Simulation summary

Compound; Symmetry; System; Functional; Remark; log₁₀ of the thermal-equilibrium defect concentration per lattice site at 400 °C at exact stoichiometry; log₁₀ of the thermal-equilibrium defect concentration per lattice site at 400 °C for an 0.2 at.% Ni excess; log₁₀ of the thermal-equilibrium defect concentration per lattice site at 400 °C for an 0.2 at.% Si excess
Ni2Si; Pnma; interstitial Ni, Ni-Ni dumbbell on Ni's site, oriented about ⟨010⟩; RPBE + dilute-defect thermodynamics with r²SCAN vibrations; not checked against measurements; -20.1; -18.8; -24.0